NaRhGa (P4/nmm) by DFT (PBEsol) => energy of formation -0.29 eV per atom
MgLi2SiTe4 (I-42m), uniaxially strained by +2% along [100] by r²SCAN0 => calculated smallest direct gap 3.137 eV
In2AlN3 (P3m1), uniaxially strained by -1.5% along [0001] by DFT (r2SCAN) => lattice constant a 3.394 Å, lattice constant c 8.262 Å, density 6.018 g/cm³, mean distance to the nearest neighbour 2.011 Å, shortest distance from In to its first shell of neighbours 2.114 Å, longest distance from In to its first shell of neighbours 2.173 Å
NbSbO5 (P4/n) by PET-OMat-S (machine-learned potential) (remark: without LO-TO splitting) => top optical phonon 874 cm⁻¹
PtPd2Si2 (P4/mbm) by MACE-MPA-0 (machine-learned potential) => bulk modulus 169 GPa
HfZrSnS6 (Cm), biaxially strained by +1% in the (001) plane by evGW0@PBEsol => calculated smallest direct gap 2.134 eV
ordered Hg0.5Zn0.5Se0.75Te0.25 (Cm) by DFT (r2SCAN) (remark: doubtful: the gap is so narrow that the bands may be inverted) => mean electron mass 0.03 electron masses
ZrWS2Te2 (P3m1) by r²SCAN+rVV10 => density 6.878 g/cm³, mean distance to the nearest neighbour 2.602 Å, lattice constant a 3.534 Å, lattice constant c 13.27 Å, mean distance from the Zr site to its 3 nearest neighbours 2.510 Å
Hf4Ga2CN (P-3m1) by DFT (PBEsol) => lowest optical phonon at the zone centre (negative if imaginary) 55.68 cm⁻¹, resistivity from phonons at 300 K (in the basal plane) 24.12 μΩ cm, resistivity from phonons at 300 K (along c) 37.20 μΩ cm, electron-phonon coupling constant λ 0.423, electrons' mean free path at 300 K 7.978 nm
TaCoNiCu (Pmmm), in the unit cell of TaRuNiCu by DFT (r2SCAN) => density of states within about 0.2 eV of the Fermi level 1.249 states/eV per atom, mean Fermi velocity 1.907 10⁵ m/s, largest spin moment on one atom 0.000 μB
HfZrMoZn (P4mm) by DFT (PBEsol) => resistivity times mean free path, ρλ (mean over directions) 9.118 10⁻¹⁶ Ω m², resistivity times mean free path, ρλ (in the basal plane) 8.173 10⁻¹⁶ Ω m², resistivity times mean free path, ρλ (along c) 11.86 10⁻¹⁶ Ω m², Poisson's ratio (Hill average) 0.350, longitudinal speed of sound in a polycrystal 4.362 km/s, transverse speed of sound in a polycrystal 2.096 km/s
indium antimonide-IV (Cmcm), uniaxially strained by +2.4% along [001] by DFT (PBEsol) => density of states within about 0.4 eV of the Fermi level 0.379 states/eV per atom, uniaxial stress, positive in tension 1.008 GPa
InAlBAs3 (P3m1) by MS2 => density of states within about 0.2 eV of the Fermi level 0.037 states/eV per atom
Rb2BaThS4 (P2/m) by DFT (PBEsol) => lowest optical phonon at the zone centre (negative if imaginary) 43.59 cm⁻¹, mean electronic relative permittivity 4.545, long-wavelength refractive index (mean over directions) 2.132
ordered SiS0.5Te1.5 (Cm) by DFT (LDA) => calculated band gap 0.26 eV
K2NaLiSe2 (P-4m2) by hybrid DFT (HSE06) => calculated smallest direct gap 3.386 eV
TiAu2 (I4/mmm) by DFT (LDA) => net moment 0.00 μB per atom
La2HfZrO7 (Cm), at a pressure of 15 GPa by r²SCAN+D3(BJ)-ATM => calculated smallest direct gap 3.646 eV
CaHgO2 (P63/mmc) by DFT (PBEsol) => lowest optical phonon at the zone centre (negative if imaginary) 18.14 cm⁻¹, mean electronic relative permittivity 4.279, mean lattice thermal conductivity at 300 K 15.31 W/(m K), lattice thermal conductivity across the c axis at 300 K 13.30 W/(m K), lattice thermal conductivity along the c axis at 300 K 19.34 W/(m K), mean lattice thermal conductivity at 300 K with a single isotope of each element 15.57 W/(m K)
epsilon1-copper germanide (Pmmn), biaxially strained by +0.75% in the (001) plane by PET-OMat-S (machine-learned potential) => energy relative to the unstrained cell 0.672 meV/atom, mean in-plane stress, positive in tension 1.135 GPa
TaNbCN (Pmn2_1) by DFT (r2SCAN) => electron-phonon coupling constant λ 0.520, electrons' mean free path at 300 K 5.476 nm
ZnAlAsS (R3m), biaxially strained by -1.2% in the (0001) plane by MS-B86bl => calculated band gap 1.65 eV
ScZn2SbO6 (R3), +1.2% uniaxial strain along [0001] by DFT (r2SCAN) (remark: without LO-TO splitting) => top optical phonon 715 cm⁻¹
MoTi2Al (Fm-3m) by r²SCAN+SOC => density of states within about 0.2 eV of the Fermi level 0.658 states/eV per atom